YLiCs$_{2}$At$_{6}$ (No. 225) by hybrid DFT (HSE06) -> calculated band gap 3.50 eV
Cs(UO$_{2}$)$_{2}$(C$_{2}$O$_{4}$)$_{2}$(OH)·H$_{2}$O (P2$_{1}$/m, no. 11) by r²SCAN+U -> calculated band gap 2.76 eV
Nb5Pd4Pt (P4/mmm) by DFT (r2SCAN) -> calculated band gap 0.00 eV
K2NiF4-type Ca$_{2}$GeO$_{4}$ (I4/mmm, no. 139) by GW (G₀W₀@r²SCAN) -> calculated band gap 5.86 eV
C$_{13}$H$_{9}$NO$_{4}$ (P$\bar{1}$, no. 2) by hybrid DFT (HSE06) -> calculated band gap 1.59 eV
MnInF6 (P-1) by hybrid DFT (HSE06) -> calculated band gap 3.20 eV
ScV(PO$_{4}$)$_{2}$ (C2/m, no. 12) by hybrid DFT (HSE06) -> calculated band gap 3.44 eV
V4ZnGa3 (Pmna) by DFT (r2SCAN) -> calculated band gap 0.00 eV